{"formula": "monoclinic NiPt2Co3Fe2", "sg": "C2, No. 5", "case": "point defect Li_Ni, 1 in 4", "xc": "hybrid DFT (HSE06)", "remark": "doubtful: the cells may be in different spin or electronic states, so their differences needn't come from the stated change", "density of states N(E) averaged over approximately EF ± 0.4 eV [states/eV per atom]": 0.356, "spin polarisation near the Fermi level [%]": -48.84, "total spin moment ms of the cell [Bohr magnetons]": 53.26, "max. atomic spin moment ms [Bohr magnetons]": 3.395}
{"formula": "tetragonal Au4HfMg3 (110)", "sg": "P4/mmm, No. 123", "case": "11.4 Å film", "xc": "hybrid DFT (HSE06)", "calculated Eg [eV]": 0.0}
{"formula": "monoclinic Al6Cu6Ca", "sg": "C2/m, No. 12", "case": "point defect Al_Cu^{0} (site 1 of 2), 26-atom cell", "xc": "HSEsol", "density of states N(E) averaged over approximately EF ± 0.4 eV [states/eV per atom]": 0.208}
{"formula": "tetragonal InFe2Ti", "sg": "P4/mmm, No. 123", "xc": "DFT (r2SCAN)", "remark": "doubtful", "magnetization M [Bohr magnetons per atom]": 0.8}